r2SCAN+rVV10//rev-vdW-DF2 run on Mo(PF3)4 on tetragonal MoSi2(112) with Si termination (remark: the same calculation in rev-vdW-DF2 missed its lab check; the surface itself rearranges) finished: formation energy (against Mo(s), HF(g), PH3(g) and H2(g)) = -9.73 eV
DD-PBE0 run on O_i in a-In-Zn-O (In:Zn = 5:1), at a site where it rests at charge 0 as a peroxide ion, with O bonded to In at 2.26 Å, In at 2.33 Å, and O bonded to Zn at 2.06 Å, In at 2.29 Å, In at 2.36 Å, Fermi level at the conduction band minimum, against ½O2 (remark: a learned potential made the glass; not checked against measurements, and a related check on crystals missed; one site in one model) finished: formation energy (charge 0) = 0.35 eV, formation energy (charge -2) = -0.99 eV
r2SCAN+rVV10//rev-vdW-DF2 run on cyclo[CCHCHCHCHCH] adsorbed on Mo(321) precovered with 7.2 C per nm², 1.11 nm² cell (remark: the same calculation in rev-vdW-DF2 missed its lab check on clean surfaces; the surface itself rearranges; the layer rearranges into a higher form than its reference, and a lower one may exist) finished: formation energy (against CH4(g) and H2(g)) = 5.72 eV, change in adsorption energy from the clean surface (positive if weaker) = 0.60 eV
r2SCAN+rVV10//rev-vdW-DF2 run on IrCl(CO)2 on Al/Ir-terminated IrAl(110) (remark: the same calculation in rev-vdW-DF2 missed its lab check) finished: formation energy (against Ir(s), CH4(g), H2O(g), HCl(g) and H2(g)) = 2.18 eV
RPBE//rev-vdW-DF2 run on SiHOCH3 adsorbed on Si-terminated ZrSi2(021) (axes c < a < b) (remark: the same calculation in rev-vdW-DF2 missed its lab check) finished: formation energy (against CH4(g), H2O(g), SiH4(g) and H2(g)) = 0.62 eV
r2SCAN+rVV10//rev-vdW-DF2 run on Ti(CH3CH(CH3)O)(NH) on the mixed N/Ti termination of TiN(100) (remark: the same calculation in rev-vdW-DF2 missed its lab check) finished: formation energy (against Ti(s), CH4(g), H2O(g), NH3(g) and H2(g)) = -0.09 eV
optB88-vdW//rev-vdW-DF2 run on cyclic CCHCHCHCH adsorbed on the Cu(111) surface (remark: the same calculation in rev-vdW-DF2 missed its lab check) finished: formation energy (against CH4(g) and H2(g)) = 6.57 eV
DFT-r2SCAN run on substitutional fluorine impurity (F_O) in amorphous In-Ga-Zn-O of composition In:Ga:Zn = 2:2:1, O position with first-shell In at 2.04, 2.06, 2.07 Å in the undefected host, E_F at the CB minimum, (1/2)F2 and (1/2)O2 as energy references (remark: a learned potential made the glass; not checked against measurements; one site in one model) finished: formation energy (charge +1) = -1.19 eV
RPBE//rev-vdW-DF2 run on Ir(cod) adsorbed on Ir(111), cod: 1,5-cyclooctadiene (remark: the same calculation in rev-vdW-DF2 missed its lab check) finished: formation energy (against Ir(s), CH4(g) and H2(g)) = 8.86 eV
RPBE//rev-vdW-DF2 run on Ru(CO) adsorbed at the Ru/Si-terminated (110) face of CsCl-type RuSi (remark: the same calculation in rev-vdW-DF2 missed its lab check) finished: formation energy (against Ru(s), CH4(g), H2O(g) and H2(g)) = 2.67 eV
DFT-HSE06 run on interstitial O near the interface of SiO2 on Si3N4, 2.9 Å into the amorphous Si3N4 from interface 1, bonded to 2 Si at charge +1, bonded to 2 Si at charge -2, Fermi level at the VBM of amorphous Si3N4, against O2 molecules (remark: one site in one model; not checked against measurements) finished: formation energy (charge -2) = 2.72 eV
DFT-HSE06 run on molecular N2 interstitial defect in amorphous InZnO (In/Zn = 1/2), at a site next to a void, relaxing in charge state 0 to molecular N2 with one N not bonded to any metal and the other bonded to Zn at 2.39 Å, Fermi level at the CBM, relative to N2 gas (remark: a learned potential made the glass; not checked against measurements; without dispersion; one site in one model; includes a lasting rearrangement of the glass) finished: formation energy (charge 0) = 1.74 eV
optB88-vdW//rev-vdW-DF2 run on adsorbed O atom on CO-precovered Ru(0001), CO precoverage 9.8 × 10¹⁴ cm⁻², A = 1.02 nm² (remark: the same calculation in rev-vdW-DF2 missed its lab check on clean surfaces) finished: formation energy (against H2O(g) and H2(g)) = -0.22 eV, change in adsorption energy from the clean surface (positive if weaker) = 0.46 eV
r2SCAN+rVV10//rev-vdW-DF2 run on SiH2I on the Si/Ti-terminated C54 TiSi2(131) surface (a < b < c setting) (remark: the same calculation in rev-vdW-DF2 missed its lab check) finished: formation energy (against SiH4(g), HI(g) and H2(g)) = -2.63 eV
HSE06 (relaxed in HSE06) run on N on O's site in amorphous In-Zn oxide (In:Zn = 1:1), at an O site originally bonded to Zn at 1.95 Å, In at 2.07 Å, Zn at 2.08 Å, In at 2.14 Å, Fermi level at the conduction band minimum, against ½N2 and ½O2 (remark: a learned potential made the glass; not checked against measurements, and a related check on crystals missed; one site in one model) finished: formation energy (charge +1) = 5.88 eV, formation energy (charge 0) = 4.92 eV, formation energy (charge -1) = 3.96 eV
rev-vdW-DF2 run on Mo((CH3)3CN)2(HN(CH3)2)(N(CH3)2)N adsorbed on Mo/N-terminated β-Mo2N(001) (remark: this method missed its lab check) finished: formation energy (against Mo(s), CH4(g), NH3(g) and H2(g)) = 5.72 eV